Simulation summary

| crystal | system | theory | remark | result |
|---|---|---|---|---|
| monoclinic (P21/c) ZrO2 with Ge on 3.12% of the cation sites and uncompensated vacancies on 1.56% of the O sites | stress-free, one quasi-random Zr31GeO63 cell | r2SCAN+rVV10 | - | average Born effective charge of Ge 2.75 e; average Born effective charge of Zr 5.30 e; average Born effective charge of O -2.65 e |
| tetragonal polymorph of ZrO2 (P42/nmc) with germanium replacing 6.25% of the host cations | on a (001) polar-phase template at +2% epitaxial strain, in its own energetically favored orientation, one Zr30Ge2O64 quasirandom configuration | r2SCAN+rVV10 | the tetragonal cell is distorted, and is tetragonal only on average | average Born effective charge of Ge 3.99 e; average Born effective charge of Zr 5.29 e; average Born effective charge of O -2.60 e |
| tetragonal (P42/nmc) Hf0.5Zr0.5O2 with Ge on 6.25% of the cation sites | clamped to the polar phase's (111) plane at +3% biaxial strain, in its own lowest orientation, one quasi-random Hf15Zr15Ge2O64 cell | r2SCAN+rVV10 | the tetragonal cell is distorted, and is tetragonal only on average | average Born effective charge of Ge 3.91 e; average Born effective charge of Hf 5.22 e; average Born effective charge of Zr 5.31 e; average Born effective charge of O -2.59 e |
| tetragonal polymorph of ZrO2 (P42/nmc) with germanium replacing 25% of the host cations | fully relaxed, single Zr24Ge8O64 SQS | r2SCAN+rVV10 | the tetragonal cell is distorted, and is tetragonal only on average | average Born effective charge of Ge 4.07 e; average Born effective charge of Zr 5.32 e; average Born effective charge of O -2.51 e |
| tetragonal polymorph of ZrO2 (P42/nmc) with germanium replacing 18.8% of the host cations | fully relaxed, single Zr26Ge6O64 SQS | r2SCAN+rVV10 | - | average Born effective charge of Ge 4.15 e; average Born effective charge of Zr 5.37 e; average Born effective charge of O -2.57 e |
| polar Pca2₁ ZrO2 with cation-site fractions of 3.12% Ge and 3.12% Ti | fully relaxed, single Zr30GeTiO64 SQS | r2SCAN+rVV10 | - | average Born effective charge of Ge 4.44 e; average Born effective charge of Zr 5.38 e; average Born effective charge of Ti 5.36 e; average Born effective charge of O -2.67 e |
| polar orthorhombic (Pca21) ZrO2 with Ge on 9.38% of the cation sites | stress-free, one quasi-random Zr29Ge3O64 cell | r2SCAN+rVV10 | the polar phase is strongly distorted | average Born effective charge of Ge 4.44 e; average Born effective charge of Zr 5.36 e; average Born effective charge of O -2.64 e |